Simulation summary

Crystal; Space group; Case; Functional; Minimum He-Al distance [Å]; Minimum He-Os distance [Å]; He offset from the closest perfect-lattice Os position (a vacancy) [Å]
OsAl; No. 221; helium trapped by the osmium vacancy, He next to 8 Al and 6 Os; r²SCAN; 2.62; 3.04; 0.00